galena (lead monosulfide), point defect Fe_Pb by r2SCAN+rVV10 with HSE06 band edges => transition level ε(+/0) measured from the VBM 0.41 eV, transition level ε(+/0) measured down from the CBM 0.39 eV